Computed values

Compound  Space group  Case  Theory  Remark  E_form [eV atom⁻¹]  experiment
Au₃Sn  Fm3̄m, No. 225  -  r2SCAN meta-GGA  -  0.03  -
LiAlI4  -  sheet  r2SCAN+rVV10  doubtful: it includes the strain energy of another functional's geometry  -1.11  -
EuPtGe₂  Immm, No. 71  -  PBE+U  -  -0.73  -
ordered In₀.₂₅Ga₀.₂₅Al₀.₅N  Cm, No. 8  -  vdW-DF2  -  -0.97  -
TlLi₃H₈N₄  I4̄, No. 82  -  WC  doubtful: it includes the strain energy of another functional's geometry  -0.38  -
HfVO₄  P4/mmm, No. 123  -  r2SCAN meta-GGA  -  -3.04  -
InCrO₃  Pnma, No. 62  -  GGA-PBE  not the ground state; doubtful: it includes the strain energy of another functional's geometry  -1.71  -
cubic SrHfO₃  -  -  GGA-PBE  doubtful: it includes the strain energy of another functional's geometry  -3.37  SrHfO3 (monoclinic): formation enthalpy = -1827 kJ/mol, or -3.787 eV/atom
A15 V3Si  Pm-3n  -  r2SCAN meta-GGA  -  -0.50  formation enthalpy = -36.9 kcal/mol (298 K)
MoSi2C3  P3m1  -  r2SCAN meta-GGA  -  0.04  -
GaB₂N₂P  P3m1, No. 156  -  PET-OMat-S (machine-learned potential)  -  -0.30  -
TiVHg  I4mm, No. 107  -  PET-OMat-S (machine-learned potential)  -  0.15  -
WAsI  P-6m2  -  rev-vdW-DF2  -  0.35  -
SrMg₂Sb₂  P3̄m1, No. 164  -  r2SCAN meta-GGA  doubtful: it includes the strain energy of another functional's geometry  -0.93  -
RbMgBi  P4/nmm  -  r2SCAN meta-GGA  -  -0.62  -
Bi₂InSbTe₆  R3m, No. 160  -  DFT-LDA  -  -0.21  -
NbPtS₂Se₂  Imm2, No. 44  -  GGA-PBE  -  -0.56  -
ordered W₀.₅Mo₀.₅VO₅  P4̄, No. 81  -  GGA-PBEsol  -  -2.18  -
LaYPt₄Ga₄  P4mm, No. 99  -  GGA-PBE  -  -0.95  -
Mo₄N₃  I4/mmm, No. 139  -  PET-OMat-S (machine-learned potential)  -  -0.26  -
CuAlS2  Amm2  -  WC  doubtful: it includes the strain energy of another functional's geometry  -0.53  -
Ge₂SbTe₂I₃  Cmcm, No. 63  -  DFT-LDA  doubtful: it includes the strain energy of another functional's geometry  -0.30  -
CuSe  P42/mmc  -  r2SCAN meta-GGA  doubtful: it includes the strain energy of another functional's geometry  -0.13  CuSe (α, P63/mmc): formation enthalpy = -39.5 kJ/mol (298.15 K, direct synthesis calorimetry)
Zr₂TiPtSi₄  Pm, No. 6  -  LAK  doubtful: it includes the strain energy of another functional's geometry  -0.61  -